| formula | symmetry | system | functional | result | measured |
|---|---|---|---|---|---|
| rutile GeO2 | P4_2/mnm, #136 | ε_biax = -1% in the (001) plane | PBEsol | E_strain 2.243 meV atom⁻¹; average in-plane stress (tensile positive) -3.755 GPa | - |
| WMoN2 | Pmm2 | - | PBE | average DOS within approximately ±0.2 eV of the Fermi level 0.515 states/eV per atom; avg. Fermi velocity v_F 5.545 10⁵ m/s | - |
| Na4AgCl5 | Immm | -1% uniaxial strain along [010] | PBE | CBM effective mass 0.45 mₑ | - |
| LiOH | R3m, #160 | -4.5% strain along the [0001] axis, no transverse cell relaxation | GW (G0W0 from PBE) | computed E_gap 7.8 eV | - |
| W2Mo2S3Se5 | P3m1, #156 | external pressure of 2 GPa | LDA | atomic volume 18 A^3/atom | - |
| CrMo3O12 | Pm, #6 | under uniaxial strain of +1% in the [010] direction | rVV10 | strain averaged over the two transverse directions -0.504 % | - |
| Ba3Sr2Mn5O14 | P-3m1 | - | r²SCAN | net magnetization 0.7 μ_B/atom | - |
| Ti3Sn | Pm-3m, #221 | - | SevenNet-l3i5 (machine-learned potential) | atomic volume 18 A^3/atom | - |
| RhCo4Ni | Cm, #8 | ε_biax = +2% in the (001) plane | PET-OMat-S (machine-learned potential) | E_strain 7.814 meV atom⁻¹; average in-plane stress (tensile positive) 5.184 GPa | - |
| 2H-SiC | P6_3mc, #186 | under uniaxial strain of -0.75% in the [11-20] direction | PBEsol | minimum optical phonon frequency ω_min at the Γ point (imaginary modes negative) 252.5 cm⁻¹; average electronic part of the relative permittivity 7.147; direction-averaged n(0) 2.673 | unstrained SiC (2H, P63mc): electronic permittivity 6.84 (along c), refractive index 2.6686 (at 500 nm) |
| NiAsS3 | C2/m | - | rev-vdW-DF2 | average DOS within approximately ±0.2 eV of the Fermi level 0.540 states/eV per atom | - |
| PdCd2 | I4/mcm, #140 | - | PBEsol | formation enthalpy -0.3 eV/atom | - |